Simulation summary

At the r2SCAN meta-GGA level, the 10 O atoms (those within 4 Å of the defect) at an O vacancy (charge +2; the missing O was bonded to 3 In and 1 Zn; nearest metals In at 2.2 Å, Zn at 2.4 Å, In at 2.4 Å, In at 2.5 Å and Zn at 2.8 Å) in amorphous 2:1:3 indium-gallium-zinc oxide (remark: not checked against measurements; a learned potential made the glass; without the cell's charged background, about 0.2 eV higher per unit of positive charge) shows a site-averaged initial-state O 1s CLBE shift relative to the same sites without the defect of 0.31 eV.
According to rev-vdW-DF2 with HSE06 band edges, magnesium-site platinum (Pt_Mg) in MgZn3Se4 in P-43m (ordered alloy, chemical potentials referenced to the elemental phases) (remark: not checked against measurements) has a formation energy for E_F in the middle of the band gap of 4.05 eV and a lowest-formation-energy charge state at midgap of 0.00 e.